Computed values

[VASP (PBEsol)] WS2, doped with 10^18 cm⁻³ As, grown at 600 °C with anion share 0.1: log10 of the hole concentration in cm⁻³ = 17.55, μ − μ_sat = -0.256 eV
[VASP (PBEsol)] AlSb (dopant: Zn, doping density: 10^19.5/cm³, growth: 550 °C at anion share 0.8): log10 of the hole concentration in cm⁻³ = 19.50, acceptor ionisation energy = 0.0303 eV, μ − μ_sat = -0.304 eV
[VASP (PBEsol with hybrid band edges)] CdTe (dopant: Ag, doping density: 10^19.5/cm³, growth: 900 °C at anion share 1): log10 of the hole concentration in cm⁻³ = 17.80, base-10 logarithm of the compensating charge per cubic centimeter = 19.05
[HSE (25% exact exchange in Si, 33% in Ge) defect energies with mass action] B-doped Si (10^19.4 cm⁻³) grown at 900 °C: log10 of the hole concentration in cm⁻³ = 19.40, μ − μ_sat = 0.167 eV
[VASP (PBEsol with hybrid band edges)] phosphorus-doped ZnTe (10^18.9 cm⁻³) codoped with sulfur (10^17.5 cm⁻³) and grown at T = 900 °C with anion share 0.2: log10 of the hole concentration in cm⁻³ = 18.89, base-10 logarithm of the compensating charge per cubic centimeter = 17.3, μ − μ_sat = -0.135 eV
[VASP (PBEsol with hybrid band edges)] WSe2, doped with 10^20.7 cm⁻³ Nb, grown at 1100 °C with anion share 0.6 and 10^0 bar of hydrogen: log10 of the hole concentration in cm⁻³ = 20.66, log10 concentration at the solubility limit (at./cm³) = 20.93, μ − μ_sat = -0.130 eV
[HSE06 defect energies in mass action] 3C polytype of SiC containing 10^16.5 Al dopant atoms/cm³ after growth at 1200 °C with anion share 0.9: log10 of the hole concentration in cm⁻³ = 16.49, μ − μ_sat = -0.892 eV
[VASP (PBEsol with hybrid band edges)] InP, doped with 10^16.8 cm⁻³ Zn, grown at 480 °C with anion share 0.8: log10 of the hole concentration in cm⁻³ = 16.78, base-10 logarithm of the compensating charge per cubic centimeter = 15.08, μ − μ_sat = 0.0311 eV
[VASP (PBEsol with hybrid band edges)] GaSe, doped with 10^17.5 cm⁻³ Be, grown at 900 °C with anion share 0.7: log10 of the hole concentration in cm⁻³ = 13.21, log10 concentration at the solubility limit (at./cm³) = 18.05, μ − μ_sat = -0.222 eV
[HSE with exchange set by host (25% Si, 33% Ge)] Ga-doped Ge (10^19.7 cm⁻³) grown at 800 °C: log10 of the hole concentration in cm⁻³ = 19.70, acceptor ionisation energy = 0.00983 eV
[HSE (33% exact exchange) defect energies in mass action] SnS:Na (30% SnSe, [Na] = 10^19.6 cm⁻³, growth temperature 700 °C, anion share 1): log10 of the hole concentration in cm⁻³ = 19.86, log10 concentration at the solubility limit (at./cm³) = 20.19, μ − μ_sat = -0.202 eV
[VASP (PBEsol with hybrid band edges)] 4H-SiC, doped with 10^17.9 cm⁻³ Al, grown at 1475 °C with anion share 0: log10 of the hole concentration in cm⁻³ = 15.81, base-10 logarithm of the compensating charge per cubic centimeter = 14.36, μ − μ_sat = -0.502 eV
[our DFT code (r²SCAN)] nitrogen-doped MgTe with a dopant concentration of 10^19.4 cm⁻³, grown at 300 °C with anion share 0.7 and a hydrogen partial pressure of 10^0 bar: log10 of the hole concentration in cm⁻³ = 13.95, μ − μ_sat = 0.487 eV
[VASP (PBEsol with hybrid band edges)] CuI (dopant: Zn, doping density: 10^15/cm³, growth: 150 °C at anion share 1): log10 of the hole concentration in cm⁻³ = 18.84, acceptor ionisation energy = 0.150 eV, base-10 logarithm of the compensating charge per cubic centimeter = 15.21
[VASP (PBEsol with hybrid band edges)] Si, doped with 10^20.3 cm⁻³ Ga, grown at 550 °C: log10 of the hole concentration in cm⁻³ = 20.19, base-10 logarithm of the compensating charge per cubic centimeter = 19.19, μ − μ_sat = 0.653 eV
[our DFT code (r²SCAN)] WS2:Nb (20% MoS2, [Nb] = 10^20.6 cm⁻³, growth temperature 700 °C, anion share 0.8): log10 of the hole concentration in cm⁻³ = 20.60, μ − μ_sat = 0.000785 eV
[VASP (PBEsol)] MoTe2 grown in a hydrogen ambient (10^−1.5 bar, 800 °C, anion share 1) with Nb at a doping level of 10^20.5 cm⁻³ and given a post-growth anneal at 475 °C: log10 of the hole concentration in cm⁻³ = 20.50, acceptor ionisation energy = 0.0592 eV, log10 concentration at the solubility limit (at./cm³) = 20.73, μ − μ_sat = -0.0959 eV
[our DFT code (r²SCAN)] CuGaO2 doped to 10^18 cm⁻³ with sodium, grown at 1100 °C in 10^−2 bar of hydrogen with anion and copper shares of 1 and 0 respectively, and subsequently annealed at 400 °C (remark: hydrogen from H2 or its compound with the anion, whichever gives it the lower chemical potential): log10 of the hole concentration in cm⁻³ = 20.16, log10 concentration at the solubility limit (at./cm³) = 20.49, μ − μ_sat = -0.694 eV
[our DFT code (r²SCAN)] GaAs (dopant: Zn, doping density: 10^18.1/cm³, growth: 600 °C at anion share 0.55): log10 of the hole concentration in cm⁻³ = 18.04, acceptor ionisation energy = 0.0222 eV, μ − μ_sat = -0.864 eV
[VASP (PBEsol with hybrid band edges)] gallium-doped 4H-SiC with a doping concentration of 10^18.5 cm⁻³, grown at 1525 °C, an anion share of 0.8 and a hydrogen pressure of 10^0 bar (remark: hydrogen from H2 or its compound with the anion, whichever gives it the lower chemical potential): log10 of the hole concentration in cm⁻³ = 15.28, μ − μ_sat = 0.334 eV
[HSE (33% exact exchange) defect energies in mass action] GaSb, doped with 10^19.81 cm⁻³ Cd, grown at 450 °C with anion share 0.75: log10 of the hole concentration in cm⁻³ = 19.81, base-10 logarithm of the compensating charge per cubic centimeter = 15.08, μ − μ_sat = 0.0620 eV
[HSE (33% exact exchange) defect energies in mass action] ZnTe, doped with 10^18.85 cm⁻³ P, grown at 1000 °C with anion share 0.7: log10 of the hole concentration in cm⁻³ = 18.85, base-10 logarithm of the compensating charge per cubic centimeter = 13.92
[our DFT code (r²SCAN)] GaSb grown in a hydrogen ambient (10^−1 bar, 400 °C, anion share 0.65) with Zn at a doping level of 10^19.51 cm⁻³ and given a post-growth anneal at 400 °C: log10 of the hole concentration in cm⁻³ = 19.51, acceptor ionisation energy = 0.0106 eV, log10 concentration at the solubility limit (at./cm³) = 20.61, μ − μ_sat = -0.548 eV
[VASP (PBEsol)] SnSe grown in a hydrogen ambient (10^−2.5 bar, 400 °C, anion share 1) with Na at a doping level of 10^18.15 cm⁻³ and given a post-growth anneal at 275 °C: log10 of the hole concentration in cm⁻³ = 19.84, μ − μ_sat = -0.469 eV
[VASP (PBEsol with hybrid band edges)] WS2:Nb (50% WSe2, [Nb] = 10^19.8 cm⁻³, growth temperature 600 °C, anion share 0.7): log10 of the hole concentration in cm⁻³ = 18.82, μ − μ_sat = -0.231 eV
[VASP (PBEsol with hybrid band edges)] GaSb, doped with 10^18.55 cm⁻³ Be, grown at 700 °C with anion share 0.7: log10 of the hole concentration in cm⁻³ = 18.65, base-10 logarithm of the compensating charge per cubic centimeter = 15.51, μ − μ_sat = -0.578 eV
[our DFT code (r²SCAN)] GaAs, doped with 10^16.4 cm⁻³ Ge, grown at 550 °C with anion share 0.8 and 10^−3.5 bar of hydrogen, annealed at 350 °C: log10 of the hole concentration in cm⁻³ = 7.925, base-10 logarithm of the compensating charge per cubic centimeter = 16.38, log10 concentration at the solubility limit (at./cm³) = 18.80, μ − μ_sat = -0.459 eV
[VASP (PBEsol with hybrid band edges)] SnS grown in a hydrogen ambient (10^−2.5 bar, 700 °C, anion share 1) with Na at a doping level of 10^19.1 cm⁻³ and given a post-growth anneal at 275 °C (remark: hydrogen from H2 or its compound with the anion, whichever gives it the lower chemical potential): log10 of the hole concentration in cm⁻³ = 19.89, base-10 logarithm of the compensating charge per cubic centimeter = 14.73, log10 concentration at the solubility limit (at./cm³) = 20.55, μ − μ_sat = -0.479 eV
[HSE (25% exact exchange in Si, 33% in Ge) defect energies with mass action] B-doped Si (10^18.15 cm⁻³) grown at 1000 °C: log10 of the hole concentration in cm⁻³ = 18.11, log10 concentration at the solubility limit (at./cm³) = 19.27, μ − μ_sat = -0.377 eV
[HSE (33% exact exchange) defect energies in mass action] MgTe:Li (48% ZnTe, [Li] = 10^17.65 cm⁻³, growth temperature 600 °C, anion share 1): log10 of the hole concentration in cm⁻³ = 16.74, base-10 logarithm of the compensating charge per cubic centimeter = 17.14
[VASP (PBEsol with hybrid band edges)] CuInSe2 containing 10^17.2 Zn atoms/cm³, grown at 600 °C, anion richness 0.4 (0 = anion-poor, 1 = anion-rich) and copper share 0.8: log10 of the hole concentration in cm⁻³ = 4.292, acceptor ionisation energy = 0.0546 eV, μ − μ_sat = -0.710 eV
[VASP (PBEsol)] BP (dopant: Be, doping density: 10^19.55/cm³, growth: 1100 °C at anion share 0.6): log10 of the hole concentration in cm⁻³ = 19.55, acceptor ionisation energy = 0.0710 eV, μ − μ_sat = 0.0669 eV